Simulation summary

tetragonal Hf2Zn(100) surface [I4/mmm], 11.2 Å thick film by PBEsol -> surface energy 2.11 J/m2
A-site-ordered perovskite YCr4Cu3O12 by PBEsol -> density of states within about 0.4 eV of the Fermi level 0.439 states/eV per atom, spin polarisation near the Fermi level 66.28 %, largest spin moment on one atom 1.733 μB
monoclinic AuSbTe [C2/c] by PET-OMAD-S (machine-learned potential) (remark: doubtful: it relaxed to a cell whose proportions differ from the given one's by over 8%) -> volume 25.7 Å³/atom
trigonal CaYPd8B2 [P-31m], point defect B_Pd^0 (13-fold site), relative to the pure elements, supercell of 36 atoms by HSE06 (remark: doubtful: it includes the strain energy of another functional's geometry) -> defect formation energy 2.01 eV